TiN(100) (bare) vs. a-Si$_3$N$_4$ (NH$_2$: 4.3 nm⁻², NH: 4.3 nm⁻²), initial uptake of (1-ethyl-1,4-cyclohexadiene)(ethylbenzene)ruthenium after the inhibitor bis(dimethylamino)dimethylsilane (100 Pa; a full layer wherever it stays), p$_{precursor}$ = 10 Pa / transition-state theory on optB88-vdW//r²SCAN+rVV10 (no better than guessing on published processes) (remark: r2SCAN+rVV10 missed its lab check on sticking probabilities; first steps on ideal surfaces, not a film's selectivity; one patch of a glass that a learned potential made; the limits are for a further step that takes 1 s or no time; the slab has a lower form; this approach missed its lab check on selectivity; uptake on Si3N4 is rough; uptake on TiN(100) is rough) / lower limit of log10 of the uptake rate on TiN(100) over that on Si$_3$N$_4$ at 150 °C -14.2 / lower limit of log10 of the uptake rate on TiN(100) over that on Si$_3$N$_4$ at 250 °C -11.2 / lower limit of log10 of the uptake rate on TiN(100) over that on Si$_3$N$_4$ at 350 °C 4.4 / upper limit of lg(R_TiN(100)/R_Si$_3$N$_4$) at T = 150 °C -7.6 / upper limit of lg(R_TiN(100)/R_Si$_3$N$_4$) at T = 250 °C -7.4 / upper limit of lg(R_TiN(100)/R_Si$_3$N$_4$) at T = 350 °C 6.5
Al (aluminium) (space group No. 225), random distribution of interstitial nitrogen, defect-to-lattice-site ratio 2.9:100 / DFT-PBEsol / typical d$_{NN}$(N–N) 5.58 angstrom / typical shortest N–Al distance for each N atom 1.87 angstrom / typical d$_{NN}$(Al–Al) 2.81 angstrom
the reaction CH2C(CH)O* → CHC(CH)O* + H* on Ru(10-15) / rev-vdW-DF2 (remark: not checked against measurements) / reaction energy for separately adsorbed reactants and products 0.04 eV
InP (indium monophosphide), substitutional barium on the indium site, chemical potentials referenced to the elemental phases / rev-vdW-DF2 with HSE06 band edges (remark: not converged with the cell's size; not checked against measurements) / formation energy for E$_F$ in the middle of the band gap 0.65 eV / lowest-formation-energy charge state at midgap -1 e
InGaZnO$_4$ in the amorphous state, O atom (bonded to 1 In and 3 Zn; 3.57 Å from the defect) at interstitial H (charge -1; as a hydroxyl; nearest metals Zn at 2.4 Å, Zn at 2.5 Å, Zn at 2.6 Å, In at 2.6 Å and Ga at 2.8 Å) / LAK on r²SCAN geometries (remark: such values missed their lab check; a learned potential made the glass; it may ionize in a larger cell; metals trap two of the electrons, and in HSE06 such forms are almost never as stable as charge +1) / ¹⁷O quadrupole coupling constant (C_Q) 2.64 MHz
a-InZnO (In:Zn = 5:1), O atom (bonded to 3 In and 1 Zn at 2.08 to 2.35 Å), defect-free, melt-quenched sample 2 / HSE06 on r²SCAN geometries (remark: such values missed their lab check; a learned potential made the glass; the sign means little, as η is near 1) / ¹⁷O quadrupole coupling constant (C_Q) 2.40 MHz
wurtzite AlN doped with 37.5% Sc on the cation sites, zero pressure, one Al$_{30}$Sc$_{18}$N$_{48}$ SQS / DFT (LDA) (remark: the same calculation in r2SCAN+rVV10 missed its lab check) / thickness-extensional coupling factor squared, k_t² 30.3 %
model native oxide of Cu: Cu$_2$O(100), bridging OH coverage 5.6 per nm², reaction O-[C4H12NSi]* + Hf(NMe2)4 → O-Hf(NMe2)3* + [C4H12NSi]NMe2 (Hf(NMe2)4 = tetrakis(dimethylamido)hafnium) at a full inhibitor layer of bis(dimethylamino)dimethylsilane (bound by SiMe2(NMe2)2 + H* → SiC4H12N* + C2H7N; 1.4 per nm²), less one molecule per cell,, 10 Pa gas pressure, 1.43 nm² cell / transition-state theory on HSE06-D3(BJ)//r²SCAN+rVV10 (remark: not checked against measurements; with estimated vibrations) / lg(k/s⁻¹) for the reaction starting from the adsorbed state, 250 °C -6.2
two-atom system of uncharged Be and Ge in free space, vs. E$_{cm}$, classical scattering on the repulsive part of V(r), lowest state found / scalar-relativistic r²SCAN (remark: not checked against measurements) / momentum transfer cross-section σ$_{mt}$ at a collision energy of 100 eV 1.92 Å² / momentum transfer cross-section σ$_{mt}$ at a collision energy of 300 eV 1.00 Å² / momentum transfer cross-section σ$_{mt}$ at a collision energy of 1000 eV 0.423 Å² / momentum transfer cross-section σ$_{mt}$ at a collision energy of 3000 eV 0.164 Å²
bixbyite diindium trioxide (space group No. 206), substitutional nitrogen on the oxygen site complexed with an interstitial fluorine atom, charge -1, spin 1/2, about C1 symmetry, nucleus: In with 5 O at 2.12 to 2.27 Å and 1 F at 2.22 Å, 2.57 Å from the atom with the most spin / PBEsol on HSE06 geometries (remark: a lower, rearranged state exists) / C$_Q$(¹¹⁵In) -125 MHz / local spin population from Voronoi analysis 0.015 electrons
production of NH$_2$⁻ plus GeCl by dissociative attachment of a free electron to vapor-phase GeCl(NH$_2$) / r²SCAN-D4//ωB97X-D3(BJ) (remark: not checked against measurements) / thermodynamic threshold (T = 0 K) 3.11 eV
the gas-phase dissociative electron attachment e⁻ + BOCl2 → BOCl + Cl⁻ / B2GP-PLYP-D3(BJ)//ωB97X-D3(BJ) (remark: not checked against measurements) / thermodynamic threshold (T = 0 K) -2.57 eV
AlEt3 adsorbed on bare Si0.5Ge0.5(100), with buckled dimers (p(2×2)), molecular adsorbate, areal density 0.82 nm⁻² / r²SCAN+rVV10 (remark: this method missed its lab check; one random arrangement of the alloy; counts from the monomer, though the vapour can be largely dimers; at best metastable, as a reacted form is lower in r2SCAN+rVV10) / adsorbate binding energy E$_b$ (more negative = stronger binding) -1.38 eV
cristobalite-like germanium(IV) selenide (space group No. 122), substitutional carbon on the selenium site / DD-RSH-CAM / ZPL for capture of a valence-band hole (initial charge state -2) 1.88 eV / Franck–Condon relaxation energy on hole trapping by the -2 charge state 0.43 eV / mean phonon energy ħω for hole capture at q = -2 29 meV / lower limit of the Huang-Rhys parameter for hole capture at q = -2 15.1 / classical barrier ΔE$_b$ for non-radiative hole capture in the -2 charge state 1.21 eV / luminescence peak if a centre of charge -2 captures a hole radiatively 1.45 eV
freestanding ZrO$_2$ membrane with (111) faces and 5 cation layers, derived from the monoclinic P21/c polymorph, 6 H$_2$O(ads) per side per cell, cell area 49 Å² / PBEsol on r²SCAN+rVV10 geometries (remark: the same calculation in r2SCAN+rVV10 missed its lab check) / surface energy (mean of both faces, relative to the crystal and free H2O at 0 K) -0.74 J m⁻² / [E(slab + n H$_2$O) − E(bare slab) − n E(H$_2$O)]/n -1.040 eV
Pt(MeCp)Me3 adsorbed on a free sheet of graphene, coverage 0.77 per nm², intact / r²SCAN+rVV10 (remark: not checked against measurements) / adsorbate binding energy E$_b$ (more negative = stronger binding) -0.54 eV